Simulation summary

formula, space group, case, functional, remark, result
monoclinic intermetallic CuZn₄, "C2/m, #12", +2% [100] uniaxial strain, AM05, -, calculated band gap 0.0 eV
orthorhombic Mg₂Zn₂TeSe₃, "Fmm2, #42", ε_biax = -0.75% in the (001) plane, HSE06@PBE, -, calculated band gap 2.4 eV
monoclinic YLuSi₂O₇, "C2, #5", ε_biax = +1.6% in the (001) plane, PBE, -, lattice constant a 6.977 Å; lattice constant b 9.142 Å; lattice constant c 4.703 Å; density 4.898 g/cm³; mean distance to the nearest neighbour 1.757 Å; shortest distance from O to its first shell of neighbours 1.643 Å
orthorhombic zirconium aluminum boride ZrAlB₄, "Pmmm, #47", -, RPBE, doubtful: it includes the strain energy of another functional's geometry, formation energy -0.5 eV per atom